DFT results

Formula, Space group, System, Method, Result
TiAu2Ga, P4/mmm, "neutral Au vacancy, 32-atom cell", PBEsol+DMFT, largest lasting moment of a d shell in the paramagnet 0.519 μB; largest instantaneous moment of a d shell 1.700 μB
ErAgSi, P-62m, -, PBEsol+SOC, calculated band gap 0.00 eV
LiInPb2O6, R3, "mercury-on-indium substitution (Hg_In), 1 of 4 replaced", DFT-PBEsol, net spin moment of the cell 1.074 μB; largest spin moment on one atom 0.192 μB
(11-20) SrSbAsO6 surface, P312, 7.7 Å thick layer, DFT-r2SCAN, electron affinity 4.55 eV